DFT results

PtMg2Sm in Cmcm, (010) surface plane by r2SCAN → work function Φ 2.81 eV